Computed values

HISS predicts that an O vacancy–NH complex near the amorphous SiO2/amorphous InGaZnO4 interface (model 2) (3.2 Å into the a-InGaZnO4 from interface 1) (remark: one site in one model; a metastable level in HSE06; the passivant doesn't stay bonded at the defect; the defect moves or rebonds away from this site; includes a wider rearrangement of the stack; the same calculation in HSE06 missed its lab check) has a (+2/+1) charge transition level above the VBM of amorphous InGaZnO4 of 1.56 eV.